Nb5Al2C3 (R-3m)
functional: r²SCAN
phonon-limited resistivity at 300 K along the best direction in r2SCAN, with any correction for spin-orbit coupling: 20.64 μΩ cm

CaAg10Al2 (Fmmm)
functional: r²SCAN
phonon-limited resistivity at 300 K along the best direction in r2SCAN, with any correction for spin-orbit coupling: 10.11 μΩ cm

InTi3N2 (P63/mmc)
functional: r²SCAN
phonon-limited resistivity at 300 K along the best direction in r2SCAN, with any correction for spin-orbit coupling: 74.67 μΩ cm

BaY2Se3 (P-3m1)
functional: r²SCAN
phonon-limited resistivity at 300 K along the best direction in r2SCAN, with any correction for spin-orbit coupling: 33.83 μΩ cm

La3B2N4 (Immm)
functional: r²SCAN
phonon-limited resistivity at 300 K along the best direction in r2SCAN, with any correction for spin-orbit coupling: 20.07 μΩ cm

CoAl6Si2 (P-62m)
functional: r²SCAN
phonon-limited resistivity at 300 K along the best direction in r2SCAN, with any correction for spin-orbit coupling: 6.79 μΩ cm

Zr3SiO (Cmcm)
functional: r²SCAN
phonon-limited resistivity at 300 K along the best direction in r2SCAN, with any correction for spin-orbit coupling: 22.78 μΩ cm

ScCu3Ga2 (P63/mmc)
functional: r²SCAN
phonon-limited resistivity at 300 K along the best direction in r2SCAN, with any correction for spin-orbit coupling: 11.76 μΩ cm